DFT results

DD-PBE0 on HSE06 geometries run on m-ZrO2, fluorine interstitial neighboring fluorine substituting for oxygen, charge -1, spin 1/2, on the O site with 3 Zr at a mean 2.09 Å, about C1 symmetry, nucleus: F with 3 Zr at 2.24 to 2.52 Å, 1 F at 2.27 Å and 4 O at 2.36 to 2.54 Å, part of the defect, 2.52 Å from the atom with the most spin finished: isotropic ¹⁹F hyperfine coupling a = 49.7 MHz, axial ¹⁹F hyperfine coupling b (A∥ = a + 2b) = 7.63 MHz, net spin on the atom (in its Voronoi cell) = 0.018 electrons
HSE06 hybrid DFT run on Si dangling bond (backed by two Si and one O) with added CH3 near the interface of SiO2 on Si0.75Ge0.25(001) strained to Si, at a depth of 0.8 Å in the Si0.75Ge0.25 from interface 2 (remark: one site in one model; shallow levels aren't counted; a lower structure may be missing; its depth differs with its charge) finished: stable charge across the gap of Si0.75Ge0.25 = 0.00 e
harmonic transition-state theory on r2SCAN+rVV10//rev-vdW-DF2 run on the reaction AlH3(N(CH3)3)* → AlH3* + N(CH3)3* on Pt(111) (remark: the same calculation in rev-vdW-DF2 missed its lab check on barriers; the path may rise further; it probably has a faster way to split; only an estimate, as no saddle converged; further bonds break past the saddle) finished: log10 of the forward rate constant in s⁻¹ (200 °C) = 9.2, log10 of the forward rate constant in s⁻¹ (300 °C) = 9.8, log10 of the forward rate constant in s⁻¹ (400 °C) = 10.1, log10 of the backward rate constant in s⁻¹ (300 °C, per site at unit coverages) = -20.7, log10 of the reaction probability per collision from the gas (300 °C) = -0.5
RPBE//r2SCAN+rVV10 run on bare AlN(11-20), reaction PH3(g) → PH2* + H* (dissociative adsorption; PH2 goes to the Al atom and H to the N atom) at two bonded surface atoms (bare Al and bare N), 1.07 nm² surface cell (remark: r2SCAN+rVV10 missed its lab check on barriers) finished: activation barrier (from the adsorbed state) = 1.11 eV, transition-state energy (relative to the separated reactants) = 0.65 eV, reverse barrier = 1.42 eV